DFT results

1. ZnMnGeO4 (space group Pnma, #62): r2SCAN+U and PBEsol+U ε_s 11
2. PtSeS (space group P3m1, #156), evaluated at temperature T = 600 K: r2SCAN+rVV10 lattice contribution to the thermal conductivity along a within one grain of size 100 nm 22 W/(m K), b-axis lattice thermal conductivity of a single 100 nm grain 22 W/(m K), intragranular κ_lat along the c axis (grain size 100 nm) 1.0 W/(m K)
3. SrRu(PO4)2 (space group C2/m, #12): r²SCAN (remark: has imaginary modes) maximum imaginary frequency in the phonon spectrum (given as negative) -45 1/cm, maximum phonon wavenumber 1184 1/cm
4. AgRhS2 (space group P2_1/m, #11): r²SCAN maximum phonon wavenumber 410 1/cm, average phonon frequency 228 1/cm, Debye temperature Θ_D based on the mean phonon frequency ⟨ω⟩ 438 K, largest frequency gap in the phonon band structure 34 1/cm, zero-point energy (ZPE) 42.5 meV/atom, heat capacity per unit mass at constant volume and 298 K 0.321 J g⁻¹ K⁻¹